{"formula": "Bi5Rh2O12", "sg": "C2/m", "xc": "r2SCAN meta-GGA", "R at λ = 450 nm [%]": 22, "R at λ = 550 nm [%]": 19, "R at λ = 633 nm [%]": 15, "R at λ = 650 nm [%]": 15}
{"formula": "ZrV2B6", "sg": "P6/mmm", "xc": "r2SCAN meta-GGA", "R at λ = 450 nm [%]": 45, "R at λ = 550 nm [%]": 48, "R at λ = 633 nm [%]": 52, "R at λ = 650 nm [%]": 53}
{"formula": "AuIn7", "sg": "Fm-3m", "xc": "r2SCAN meta-GGA", "R at λ = 450 nm [%]": 89, "R at λ = 550 nm [%]": 89, "R at λ = 633 nm [%]": 88, "R at λ = 650 nm [%]": 88}
{"formula": "Y3Rh2In4", "sg": "P-6", "xc": "r2SCAN meta-GGA", "R at λ = 450 nm [%]": 49, "R at λ = 550 nm [%]": 51, "R at λ = 633 nm [%]": 52, "R at λ = 650 nm [%]": 52}
{"formula": "Cu5Zn5Ga2", "sg": "R-3m", "xc": "r2SCAN meta-GGA", "R at λ = 450 nm [%]": 61, "R at λ = 550 nm [%]": 59, "R at λ = 633 nm [%]": 61, "R at λ = 650 nm [%]": 61}
{"formula": "CuMnS2", "sg": "I-42d", "xc": "r2SCAN meta-GGA", "R at λ = 450 nm [%]": 24, "R at λ = 550 nm [%]": 16, "R at λ = 633 nm [%]": 6, "R at λ = 650 nm [%]": 5}
{"formula": "Nb5Rh4Pt", "sg": "P4/mmm", "xc": "r2SCAN meta-GGA", "R at λ = 450 nm [%]": 60, "R at λ = 550 nm [%]": 64, "R at λ = 633 nm [%]": 63, "R at λ = 650 nm [%]": 62}
{"formula": "Nb2CuZn", "sg": "P4/mmm", "xc": "r2SCAN meta-GGA", "R at λ = 450 nm [%]": 55, "R at λ = 550 nm [%]": 52, "R at λ = 633 nm [%]": 50, "R at λ = 650 nm [%]": 50}
{"formula": "NbSnSb", "sg": "Fddd", "xc": "r2SCAN meta-GGA", "R at λ = 450 nm [%]": 52, "R at λ = 550 nm [%]": 54, "R at λ = 633 nm [%]": 53, "R at λ = 650 nm [%]": 52}
{"formula": "TiV3Zn2C2", "sg": "P3m1", "xc": "r2SCAN meta-GGA", "R at λ = 450 nm [%]": 50, "R at λ = 550 nm [%]": 52, "R at λ = 633 nm [%]": 53, "R at λ = 650 nm [%]": 53}
{"formula": "Sc2PtGe2", "sg": "P4/mbm", "xc": "r2SCAN meta-GGA", "R at λ = 450 nm [%]": 45, "R at λ = 550 nm [%]": 45, "R at λ = 633 nm [%]": 45, "R at λ = 650 nm [%]": 45}
{"formula": "Ca2CuAg", "sg": "Amm2", "xc": "r2SCAN meta-GGA", "R at λ = 450 nm [%]": 61, "R at λ = 550 nm [%]": 71, "R at λ = 633 nm [%]": 68, "R at λ = 650 nm [%]": 66}
{"formula": "Sr2AgAu3Ga4", "sg": "P-4m2", "xc": "r2SCAN meta-GGA", "R at λ = 450 nm [%]": 65, "R at λ = 550 nm [%]": 69, "R at λ = 633 nm [%]": 68, "R at λ = 650 nm [%]": 68}
{"formula": "Nb4Rh5Ga", "sg": "Pmmm", "xc": "r2SCAN meta-GGA", "R at λ = 450 nm [%]": 58, "R at λ = 550 nm [%]": 61, "R at λ = 633 nm [%]": 61, "R at λ = 650 nm [%]": 61}
{"formula": "AgMgSe2", "sg": "P4/mmm", "xc": "r2SCAN meta-GGA", "R at λ = 450 nm [%]": 5, "R at λ = 550 nm [%]": 43, "R at λ = 633 nm [%]": 40, "R at λ = 650 nm [%]": 38}
{"formula": "GdPuMn2As2O2", "sg": "P4mm", "xc": "r2SCAN meta-GGA", "R at λ = 450 nm [%]": 33, "R at λ = 550 nm [%]": 36, "R at λ = 633 nm [%]": 35, "R at λ = 650 nm [%]": 34}
{"formula": "Cs3AgSn2Cl9", "sg": "P-3m1", "xc": "r²SCAN+rVV10", "R at λ = 450 nm [%]": 17, "R at λ = 550 nm [%]": 8, "R at λ = 633 nm [%]": 15, "R at λ = 650 nm [%]": 15}
{"formula": "Lu4AsS3", "sg": "I4/mmm", "xc": "r2SCAN meta-GGA", "R at λ = 450 nm [%]": 12, "R at λ = 550 nm [%]": 36, "R at λ = 633 nm [%]": 73, "R at λ = 650 nm [%]": 77}
{"formula": "Y2Au3Al4Ge", "sg": "P-4m2", "xc": "r2SCAN meta-GGA", "R at λ = 450 nm [%]": 52, "R at λ = 550 nm [%]": 51, "R at λ = 633 nm [%]": 49, "R at λ = 650 nm [%]": 50}
{"formula": "SrMg2Pt", "sg": "Cmcm", "xc": "r2SCAN meta-GGA", "R at λ = 450 nm [%]": 52, "R at λ = 550 nm [%]": 56, "R at λ = 633 nm [%]": 65, "R at λ = 650 nm [%]": 67}
{"formula": "BaAu4Zn6", "sg": "P-6m2", "xc": "r2SCAN meta-GGA", "R at λ = 450 nm [%]": 73, "R at λ = 550 nm [%]": 77, "R at λ = 633 nm [%]": 78, "R at λ = 650 nm [%]": 78}
{"formula": "CaNi7O12", "sg": "Im-3", "xc": "r²SCAN+U", "R at λ = 450 nm [%]": 36, "R at λ = 550 nm [%]": 27, "R at λ = 633 nm [%]": 36, "R at λ = 650 nm [%]": 37}
{"formula": "Ba2Pt2In3Sn", "sg": "Cm", "xc": "r2SCAN meta-GGA", "R at λ = 450 nm [%]": 45, "R at λ = 550 nm [%]": 48, "R at λ = 633 nm [%]": 51, "R at λ = 650 nm [%]": 52}
{"formula": "Ti4GaAs", "sg": "P4/mcc", "xc": "r2SCAN meta-GGA", "R at λ = 450 nm [%]": 49, "R at λ = 550 nm [%]": 53, "R at λ = 633 nm [%]": 56, "R at λ = 650 nm [%]": 56}